{"formula": "SmSbTe", "sg": "P4/nmm", "xc": "PBEsol with Hubbard-I f levels", "DFT+Hubbard-I bandgap, when zero or bounded by a 4f state [eV]": 0.0}
{"formula": "europium oxychloride", "sg": "#129", "xc": "PBEsol with Hubbard-I f levels", "DFT+Hubbard-I bandgap, when zero or bounded by a 4f state [eV]": 3.0}
{"formula": "RbCeGa8", "sg": "#65", "xc": "PBEsol with Hubbard-I f levels", "DFT+Hubbard-I bandgap, when zero or bounded by a 4f state [eV]": 0.0}
{"formula": "EuTaWO6", "sg": "P4mm", "xc": "PBEsol with Hubbard-I f levels", "DFT+Hubbard-I bandgap, when zero or bounded by a 4f state [eV]": 0.0}